compound & space group & system & theory & computed minimum direct band gap [eV] \\
\hline
SnPt$_{2}$S$_{6}$ & C2/m, no. 12 & - & optB88-vdW & 1.515 \\
CaIn$_{2}$B$_{2}$O$_{7}$ & R32, no. 155 & 2 GPa & HISS & 5.479 \\